## fluorinated (001)-oriented m-HfO2 slab with 7.6 bridge-bonded F atoms per nm², surface Hf atom (bonded to 4 O and 2 F, and to Cl of the adsorbate; 1.1 Å below the adsorbate-free surface's top heavy atom) beside reacted SiCl4 (split into Cl3Si (on Hf and O) and Cl (on Hf)), surface coverage 0.95 nm⁻²
r²SCAN+rVV10 results
remark: one of several forms of this termination; the surface is metastable, as it has a lower form; other products may be lower
length of the shortest hafnium–oxygen bond: 1.92 Å
largest bond length d(Hf–O): 2.23 Å
length of the shortest hafnium–fluorine bond: 2.09 Å
largest bond length d(Hf–F): 2.16 Å
bond length between surface Hf and adsorbate Cl: 2.81 Å